Computed values

Cu2ZnGeTeS3 (space group Cm), (20-1) slab, Zn termination above 2 S, from the bulk band edges / HSE06 / electron affinity: 4.81 eV
KSmS2 (space group R-3m), (10-14) slab, S termination above KSm, from the bulk band edges / HSE06 (remark: 4f levels left out) / electron affinity: 2.31 eV
iron(II) hydroxychloride (Fe2(OH)3Cl) (space group C2/m), (11-1) slab, O2H2 termination above 2 Fe, from the bulk band edges / r2SCAN+U / electron affinity: 2.32 eV
NASICON-type MnTi4(PO4)6, (0001) slab, Ti termination above 3 O, from the bulk band edges / r2SCAN+U / electron affinity: 5.26 eV